Calculated properties

At the r2SCAN level, the Sn2As3P(103) surface (Imm2, #44) (remark: may be polar) shows a surface energy σ of 0.42 J/m².

At the PBEsol level, the YGe2(105) surface (I4_1/amd, #141) shows a surface energy σ of 0.60 J/m².

According to r2SCAN, the CaSi(BO3)2(01-18) surface (R-3, #148) has a surface energy σ of 0.94 J/m².

According to r2SCAN, the BaIn2Se4(001) surface (Fddd, #70) has a surface energy σ of 0.40 J/m².

At the r2SCAN+rVV10 level, the Se8S(001) surface (P2/c, #13) shows a surface energy σ of 0.16 J/m².

At the r2SCAN level, the NiCuAl4(112) surface (P4/mmm, #123) (spin-unpolarized) shows a surface energy σ of 1.55 J/m².

According to r2SCAN+rVV10, the 1T-TaS2(0001) surface has a surface energy σ of 0.20 J/m².

According to r2SCAN, the (10-12) surface of WMoB8 (P-6m2) has a surface energy σ of 3.33 J/m².

According to r2SCAN, the Sr2Ca3Si5(010) surface (Cmcm, #63) has a surface energy σ of 0.49 J/m².

According to r2SCAN, the Pd3CuZn5(10-10) surface (P-31m, #162) (terminated at a different atomic plane) has a surface energy σ of 1.28 J/m².

At the r2SCAN level, the LaZn10Al(111) surface (I4_1/amd, #141) shows a surface energy σ of 1.16 J/m².

According to r2SCAN, the PtZn4(13-1) surface (Cm, #8) has a surface energy σ of 1.22 J/m².

At the r2SCAN level, the Ti4GeB4N(0001) surface (P6_3/mmc, #194) shows a surface energy σ of 2.56 J/m².

At the r2SCAN level, the (01-12) surface of BaMg2Bi2 (P-3m1) shows a surface energy σ of 0.51 J/m².

According to r2SCAN, the Al2MoN4(112) surface (I-42d, #122) (remark: may be polar) has a surface energy σ of 2.10 J/m².

At the r2SCAN level, the Pb3Cd2O8(10-13) surface (P6_3mc, #186) (remark: perhaps lowered by a distortion) shows a surface energy σ of 0.82 J/m².

At the r2SCAN+rVV10 level, the MgZn4Te5(11-20) surface (P3m1, #156) shows a surface energy σ of 0.39 J/m².

According to r2SCAN, the (10-11) surface of V2GaC (P63/mmc) has a surface energy σ of 2.34 J/m².

According to r2SCAN, the CdSbAs(110) surface (I2_12_12_1, #24) has a surface energy σ of 0.43 J/m².

At the r2SCAN level, the Sr3CaB8O16(10-1) surface (P2, #3) shows a surface energy σ of 0.64 J/m².

According to r2SCAN, the Sr3W2O7(101) surface (I4/mmm, #139) (remark: perhaps lowered by a distortion) has a surface energy σ of 1.14 J/m².

At the r2SCAN+rVV10 level, the Ga2OCl4(1-31) surface (P-1, #2) shows a surface energy σ of 0.15 J/m².

At the r2SCAN level, the ZrCr2(114) surface (I4_1/amd, #141) shows a surface energy σ of 1.97 J/m².

At the r2SCAN level, the (10-10) surface of Ba3BiN (P63/mmc) shows a surface energy σ of 0.44 J/m².

According to r2SCAN, the Ba2Pb(310) surface (C2/m, #12) has a surface energy σ of 0.47 J/m².

According to r2SCAN, the BaLa2Se2F4(103) surface (I4/mmm, #139) has a surface energy σ of 0.58 J/m².

At the r2SCAN level, the VMn7Co4Zn2Ga2(111) surface (P-42m, #111) shows a surface energy σ of 2.12 J/m².

At the r2SCAN level, the Ag2PdWS4(100) surface (P-42m, #111) shows a surface energy σ of 0.34 J/m².

At the PBEsol level, the (101) surface of HoScMg (Pnma) shows a surface energy σ of 1.09 J/m².

According to r2SCAN+rVV10, the beta-SeO2(110) surface has a surface energy σ of 0.37 J/m².

According to r2SCAN, the alpha-Ti3SiC2(20-21) surface has a surface energy σ of 2.22 J/m².

According to r2SCAN, the Sc4SiTe3(121) surface (P2/c, #13) has a surface energy σ of 0.54 J/m².